DFT results

tetragonal Hf3ZrO8 [P-4m2, tetragonal] by optB88-vdW => calculated band gap 4.4 eV